Simulation summary

With TASK, we obtain for Rb2HfClBr5 [I4mm] (remark: doubtful) a directional harmonic mean hole mass ⟨1/mh*⟩⁻¹ of 1.507 m_e.
With HSE06, we obtain for Sr3TiFe2O9 [P4/mmm, No. 123] a theoretical energy gap of 0.0 eV.
Calculations on Zn3PrBi2 [P-3m1] (+3.6% biaxial strain in the (0001) plane) with PET-OMat-S (machine-learned potential) yield a total energy per atom referenced to zero strain of 9.218 meV atom⁻¹ and a mean in-plane stress σ∥ (positive = tensile) of 1.620 GPa.
With GGA-PBEsol, we obtain for MgHg2Be2Te5 [Imm2, No. 44] a theoretical smallest direct gap of 0.590 eV.
With WC, we obtain for L10 AuCu [P4/mmm] (-0.8% uniaxial strain along [110]) a D(E) averaged from about 0.2 eV below to about 0.2 eV above EF of 0.300 states/eV per atom, a total energy per atom referenced to zero strain of 0.204 meV atom⁻¹ and an applied uniaxial stress (σ > 0 for tension) of -0.566 GPa.
With GGA-PBEsol, we obtain for Ti5NbAl2C4 [P3m1, No. 156] a volume per atom of 13 Å3/atom.
With HSE06, we obtain for MgScIr4 [F-43m, No. 216] (uniaxial strain ε = -0.5% along [111]) a theoretical energy gap of 0.0 eV.
Calculations on MgSn3 [P4/mmm, No. 123] with r²SCAN yield a D(E) averaged from about 0.4 eV below to about 0.4 eV above EF of 0.445 states/eV per atom and a highest Gamma-point phonon wavenumber of the calculated cell of 145.5 cm^-1.